Calculated properties

Q: What does r2SCAN+rVV10 give for a vacuum-separated ZrO₂ (111) slab containing 10 cation planes and constructed from the non-centrosymmetric orthorhombic structure (space group Pca2_1) (polar along c, each face carrying 4 H₂O per 46 Å² cell, with 1 H⁺ fewer on the positive face and 1 more on the negative face) (remark: not checked against measurements)?
A: The polar displacement in the film's middle as a share of the bulk's (along the bulk's direction) is 103 %, the polar displacement of the cations relative to the anions in the film's middle (in-plane magnitude) is 0.237 Å and the polar displacement of the cations relative to the anions in the film's middle (toward the positive face) is 0.181 Å.

Q: What does r2SCAN+rVV10 give for a free-standing (010) film of 5 cation layers cut from polar orthorhombic (Pca21) Hf0.5Zr0.5O2 (polar axis c, Hf and Zr in alternate planes, bare) (remark: not checked against measurements)?
A: The polar displacement in the film's middle as a share of the bulk's (along the bulk's direction) is 105 %, the polar displacement of the cations relative to the anions in the film's middle (in-plane magnitude) is 0.303 Å and the polar displacement of the cations relative to the anions in the film's middle (out-of-plane magnitude) is 0.001 Å.

Task: estimate the r2SCAN+rVV10 result for a (112̄0) slab in vacuum with 10 cation layers cleaved from bulk wurtzite AlN (space group P6_3mc) (clean surface) (remark: not checked against measurements).
Answer: polar displacement in the film's middle as a share of the bulk's (along the bulk's direction) 100 %, polar displacement of the cations relative to the anions in the film's middle (in-plane magnitude) 0.586 Å and polar displacement of the cations relative to the anions in the film's middle (out-of-plane magnitude) 0.000 Å

Task: estimate the r2SCAN+rVV10 result for a vacuum-separated HfO₂ (111) slab containing 5 cation planes and constructed from the non-centrosymmetric orthorhombic structure (space group Pca2_1) (spontaneous polarization along c, positive termination takes up 2 OH⁻ and negative termination 2 H⁺, both per 45 Å²) (remark: not checked against measurements).
Answer: polar displacement in the film's middle as a share of the bulk's (along the bulk's direction) 197 %, polar displacement of the cations relative to the anions in the film's middle (in-plane magnitude) 0.463 Å and polar displacement of the cations relative to the anions in the film's middle (toward the positive face) 0.326 Å

Task: estimate the r2SCAN+rVV10 result for a (101̄0) slab in vacuum with 8 cation layers cleaved from bulk wurtzite GaN (space group P6_3mc) (clean surface) (remark: not checked against measurements).
Answer: polar displacement in the film's middle as a share of the bulk's (along the bulk's direction) 100 %, polar displacement of the cations relative to the anions in the film's middle (in-plane magnitude) 0.643 Å and polar displacement of the cations relative to the anions in the film's middle (out-of-plane magnitude) 0.000 Å

Task: estimate the r2SCAN+rVV10 result for a (0001) slab in vacuum with 4 cation layers cleaved from bulk wurtzite ZnO (space group P6_3mc) (2×2 surface unit cell (36 Å²) with 2 each of OH⁻ and H⁺ adsorbed on the positive and negative sides, respectively) (remark: not checked against measurements).
Answer: polar displacement in the film's middle as a share of the bulk's (along the bulk's direction) 103 %, polar displacement of the cations relative to the anions in the film's middle (in-plane magnitude) 0.014 Å and polar displacement of the cations relative to the anions in the film's middle (toward the positive face) 0.643 Å